| Crystal | Case | Functional | Remark | Transition level above valence band of amorphous SiO2 (+1/0) [eV] | Transition level below conduction band of amorphous SiO2 (+1/0) [eV] | Transition level above valence band of 4H-SiC (0/-1) [eV] | Transition level below conduction band of 4H-SiC (0/-1) [eV] | Transition level above valence band of amorphous SiO2 (0/-1) [eV] | Transition level below conduction band of amorphous SiO2 (0/-1) [eV] |
|---|---|---|---|---|---|---|---|---|---|
| interstitial C atom close to the interface between SiO2 and 4H-SiC(11-20) | 6.4 Å into the 4H-SiC from interface 1, bonded to 1 C + 2 Si at charge +2, bonded to 1 C + 3 Si at charge -2 | DFT-HSE06 | one site in one model; this method missed its lab check | 3.99 | 3.48 | 2.40 | 0.73 | 4.78 | 2.69 |